Computed values

Within r²SCAN+U, Ba₂Co₂O₅ (No. 51) is found to have a largest atomic magnetic moment of 2.63 μ_B, a μ_0M_s of 0.00 T and a lowest energy among non-FM spin configurations, referenced to FM of -187 meV per magnetic atom.

Within r²SCAN+rVV10, CsCrBr2Cl (P4/mmm) is found to have a largest atomic magnetic moment of 3.56 μ_B, a μ_0M_s of 0.33 T, an absolute spin polarisation at the Fermi level of 100 % and a lowest energy among non-FM spin configurations, referenced to FM of 25 meV per magnetic atom.

Within r²SCAN, NaCrFeP2 (P4/nmm) is found to have a largest atomic magnetic moment of 2.60 μ_B, a μ_0M_s of 0.00 T, an absolute spin polarisation at the Fermi level of 0.0 % and a lowest energy among non-FM spin configurations, referenced to FM of -98 meV per magnetic atom.

Li₂Mn₂OS₂ (No. 139) was studied in r²SCAN+rVV10, where its largest atomic magnetic moment equals 3.89 μ_B, its μ_0M_s equals 0.00 T and its lowest energy among non-FM spin configurations, referenced to FM equals -187.7 meV per magnetic atom.